DFT results

a-SiO₂ surface, OH coverage 4.1 nm⁻², reaction O-H* + SiMe2(NMe2)2 → O-SiMe2(NMe2)* + HNMe2 (first ligand exchange), 1.45 nm² cell; ωB97M-V//r2SCAN+rVV10 (remark: not checked against measurements; one patch of a glass that a learned potential made); precursor-state adsorption energy before reaction (negative = bound): -1.21 eV; reaction energy for the lowest-energy site found, between separated reactants and separated products: -1.41 eV